Simulation summary

r2SCAN0 run on α-B2O3 (P3121) finished: net spin moment = 0.00 Bohr magnetons per atom
r2SCAN+D3 run on HS₂Ta (P6₃/mmc) finished: net spin moment = 0.00 Bohr magnetons per atom
r2SCAN meta-GGA run on La3NS3 (Pnma) finished: net spin moment = 0.00 Bohr magnetons per atom
rev-vdW-DF2 run on LiBiO2 (P4mm) finished: net spin moment = 0.00 Bohr magnetons per atom
r2SCAN+U run on Cs₂F₆Ti (Fm-3m) finished: net spin moment = 0.00 Bohr magnetons per atom
r2SCAN meta-GGA run on YFeAsN (Cmcm) finished: net spin moment = 0.00 Bohr magnetons per atom
DFT (PBE) run on B₄Mn₃W (Cm) finished: net spin moment = 0.00 Bohr magnetons per atom
r2SCAN+rVV10 run on Cs₂KP₇ (Cm) finished: net spin moment = 0.00 Bohr magnetons per atom
r2SCAN meta-GGA run on AgAuTe₄ (P2/c) finished: net spin moment = 0.00 Bohr magnetons per atom
r2SCAN meta-GGA run on RbFeCuAs2 (I-4m2) finished: net spin moment = 0.00 Bohr magnetons per atom
r2SCAN+U run on AlCrO₄Zn (Imma) finished: net spin moment = 0.00 Bohr magnetons per atom
r2SCAN meta-GGA run on H₆LiNiSr₂ (Fm-3m) finished: net spin moment = 0.00 Bohr magnetons per atom
r2SCAN+rVV10 run on TlYTe2 (P63/mmc) finished: net spin moment = 0.00 Bohr magnetons per atom
r2SCAN meta-GGA run on BaCuGe₂O₆ (P-4) finished: net spin moment = 0.00 Bohr magnetons per atom
r2SCAN meta-GGA run on GaLaPtSi₂ (I4mm) finished: net spin moment = 0.00 Bohr magnetons per atom
r2SCAN+rVV10 run on KMnO2 (Cmcm) finished: net spin moment = 0.00 Bohr magnetons per atom
DFT (PBE) run on Mn₃Ni₆S₄Se₄ (R3m) finished: net spin moment = 0.00 Bohr magnetons per atom
HSE06 hybrid DFT run on AlFO₄S (Pnma) finished: net spin moment = 0.00 Bohr magnetons per atom
r2SCAN+rVV10 run on AcBrSe (P2₁/c) finished: net spin moment = 0.00 Bohr magnetons per atom
DFT (PBE) run on Lu₂Si₄TaW₂ (P2₁/c) finished: net spin moment = 0.00 Bohr magnetons per atom
r2SCAN meta-GGA run on chalcopyrite BeP₂Sn finished: net spin moment = 0.00 Bohr magnetons per atom
r2SCAN meta-GGA run on RbBeAs (P4/nmm) finished: net spin moment = 0.00 Bohr magnetons per atom
DFT (PBE) run on AgNdS₂ (P2₁/c) (remark: 4f moments left out) finished: net spin moment = 0.00 Bohr magnetons per atom
DFT (PBE) run on NaBaPdH3 (P63/mmc) finished: net spin moment = 0.00 Bohr magnetons per atom
HSEsol run on AgNaS₃Si (Cc) finished: net spin moment = 0.00 Bohr magnetons per atom
r2SCANh run on AlNaS₂ (I4/mcm) finished: net spin moment = 0.00 Bohr magnetons per atom
DFT (PBE) run on LiBiS2 (Fd-3m) finished: net spin moment = 0.00 Bohr magnetons per atom
r2SCAN meta-GGA run on AsBrHg₃S₄ (P6₃mc) finished: net spin moment = 0.00 Bohr magnetons per atom
r2SCAN+rVV10 run on Sr₂Te₄Th (I-42d) finished: net spin moment = 0.00 Bohr magnetons per atom
r2SCAN meta-GGA run on B₃FO₄ (Fdd2) finished: net spin moment = 0.00 Bohr magnetons per atom
r2SCAN+rVV10 run on delta-AlF₆K₃ finished: net spin moment = 0.00 Bohr magnetons per atom
DFT (PBE) run on Sb₃Ti₂V₃Zn (P6₃/mcm) finished: net spin moment = 0.00 Bohr magnetons per atom